## Si0.5Ge0.5(100), with OH on each dimer's Si and H on its Ge, on alternate sides of the row, surface Si atom (bonded to 2 Si and Ge, and to O of the adsorbate; 2.5 Å below the adsorbate-free surface's top heavy atom) beside reacted O3 (split into 3 × O (on Si)), coverage 0.82 per nm²
r²SCAN on r²SCAN+rVV10 geometries results
remark: one random arrangement of the alloy; other products may be lower
ground-state partial charge on Si from Bader analysis: 1.00 e
Bader charge on Si in the core-hole state, including the charge of the hole: -0.10 e

## baddeleyite-type hafnium dioxide, interstitial nickel atom, charge -1, spin 1/2, about C1 symmetry, nucleus: Hf with 7 O at 2.10 to 2.29 Å and 1 Ni at 2.61 Å, 2.61 Å from the atom with the most spin
HSE06 results
remark: hardly checked against measurements for such a metal; this charge is never the stable one; the orbital term is left out, and may be large; the isotropic part lacks core polarization
hafnium-177 hyperfine interaction tensor eigenvalue closest to zero: -16.1 MHz
principal component of A(¹⁷⁷Hf) with the second-largest magnitude: -17.6 MHz
¹⁷⁷Hf A-tensor eigenvalue of largest magnitude: -18.8 MHz

## 4H-SiC(0001), with one OH on each top Si atom, reaction O-H* + Ru(EtCp)2 → O-Ru(EtCp)* + EtCpH (Ru(EtCp)2 = bis(ethylcyclopentadienyl)ruthenium), 0.98 nm² cell
rev-vdW-DF2//r²SCAN+rVV10 results
remark: not checked against measurements; on the hexagonally stacked one of this polytype's two terraces
overall reaction energy, separated reactants to separated products: 1.56 eV

## amorphous In-Ga-Zn oxide (In:Ga:Zn = 2:1:3), O atom (bonded to 2 In, 1 Ga and 1 Zn; 3.08 Å from the defect) at interstitial H (charge -1; as a hydroxyl; nearest metals Zn at 2.4 Å, Ga at 2.5 Å, In at 2.7 Å, In at 2.7 Å and In at 2.7 Å)
r²SCAN results
remark: such values missed their lab check; a learned potential made the glass; metals trap two of the electrons, and in HSE06 such forms are almost never as stable as charge +1; includes a lasting rearrangement of the glass
¹⁷O C_Q: -2.23 MHz
η_Q: 0.32